DFT results

With HSE06 ΔSCF on r²SCAN+rVV10 geometries, we obtain for a Zn atom (in HOZn; bonded to O, and to 2 O of the surface) of the adsorbed product of the step O-ZnEt* + OH → O-Zn(OH)* + Et (earlier: ZnEt2 binds at O-H and loses Et as C2H6) on hydroxylated wz-ZnO(0001) (5.6 μ-OH nm⁻²) (areal coverage of 0.92 per square nanometer) (remark: its lab check passed, but had no case like this; the slab has an unscreened polarization field; the slab's own field lowers the top's lines by roughly 0.2 eV against the substrate's; its calibration, in a metal, may not carry over; the product may have lower forms) a core-level Zn 2p3/2 binding energy (from the vacuum level of the adsorbate-free surface, calibrated to one measured line) of 1025.16 eV.